Calculated properties

AuAg in R-3m by PET-MAD-S 1.6 (machine-learned potential) → energy of formation -0.04 eV/atom; vs observed: Ag0.5Au0.5 (alloy, Fm-3m): formation enthalpy -0.95 kcal/mol (solid solution)
In3Al2GaAs3Sb3 in P31m by PET-OMat-S (machine-learned potential) → energy of formation -0.15 eV/atom
TiSb2 in I4/mcm by MACE-MPA-0 (machine-learned potential) → energy of formation -0.40 eV/atom
AgAlO2 in P63/mmc by DFT (PBEsol) → energy of formation -2.02 eV/atom
AlBN2 in Pmn2_1 by DFT (r2SCAN) (remark: doubtful: it includes the strain energy of another functional's geometry) → energy of formation -1.15 eV/atom
NaSnS2 in R-3m by DFT (PBEsol) → energy of formation -0.73 eV/atom
Hf2ZrC3 in P2/m by DFT (r2SCAN) (remark: doubtful: it includes the strain energy of another functional's geometry) → energy of formation -1.13 eV/atom
beta-quartz BeF2 by PBE+D3(BJ) (remark: doubtful: it includes the strain energy of another functional's geometry) → energy of formation -3.15 eV/atom; vs observed: BeF2 (phase not stated): formation enthalpy -1027 kJ/mol (298 K)
ordered In0.8Al0.2As in Cm by DFT (PBE) → energy of formation -0.29 eV/atom
anatase (TiO2) by r²SCAN+rVV10 (remark: doubtful: it includes the strain energy of another functional's geometry) → energy of formation -3.41 eV/atom; vs observed: formation enthalpy -939.7 kJ/mol (anatase, 298 K)
AsP in C2 by PBE+rVV10L (remark: doubtful: it includes the strain energy of another functional's geometry) → energy of formation 0.05 eV/atom
3R-MoSe2, atomically thin sheet, 1 layer by PBE+D3(BJ) → energy of formation -0.57 eV/atom